We ran r2SCAN on SrPdZn in P6$_3$/mmc, #194 and found that its interband ε$_2$ at 0.5 eV is 42, its interband ε$_2$ at 0.75 eV is 19, its interband ε$_2$ at 1 eV is 8.0, its interband ε$_2$ at 1.25 eV is 12, its interband ε$_2$ at 1.5 eV is 16 and its interband ε$_2$ at 2 eV is 11.